Simulation summary

Zn at the (11-21)[1-100] symmetric tilt grain boundary in hcp Ru, 1.19 solute atoms per nm² | DFT-PBEsol (remark: the same calculation in r2SCAN missed its lab check) | segregation energy from its most stable site in bulk Ru (negative if bound) (most stable site) -0.62 eV